First-principles data

## W3Mo2CrN6 (space group C2/m)
DFT (PBE) results
density of states within about 0.4 eV of the Fermi level: 0.465 states/eV per atom
spin polarisation near the Fermi level: 12.84 %
largest spin moment on one atom: 1.996 μB

## WSn2ReS8 (space group P3m1)
DFT-LDA results
density of states within about 0.4 eV of the Fermi level: 0.237 states/eV per atom